Simulation summary

CuEuFS (P4/nmm), [001] axis strained uniaxially by -1% by TASK → largest spin moment on one atom 6.602 μB